DFT results

r2SCAN gives Zr<sub>2</sub>CdZnAl<sub>4</sub> [#123] a ρ(300 K) for 8 nm × 8 nm wire from r2SCAN of 24.4 μΩ·cm.
r2SCAN+rVV10 gives AlPO<sub>4</sub> [#220] a net magnetization of 0.00 μB/atom.